With PET-MAD-S 1.6 (machine-learned potential), we obtain for zinc-blende gallium nitride (external pressure of 1.5 GPa) (remark: doubtful: it includes the strain energy of another functional's geometry) an enthalpy with the P63/mmc phase taken as zero of -461.5 meV/atom.
Calculations on hafnium nitride (P-6m2) (external pressure of 5 GPa) with PBE (remark: doubtful: it includes the strain energy of another functional's geometry) yield an enthalpy with the P63/mmc phase taken as zero of 370.7 meV/atom.